First-principles data

r²SCAN run on ordered MgSe0.5S0.5 in P-4m2 finished: electronic permittivity by r2SCAN = 4.01
r²SCAN run on LiTlCdSe3 in Cm finished: electronic permittivity by r2SCAN = 7.09
r²SCAN run on CuHgSeI in Pbam finished: electronic permittivity by r2SCAN = 7.77
r²SCAN run on Sr2Ca2Bi2O in I4/mmm finished: electronic permittivity by r2SCAN = 8.29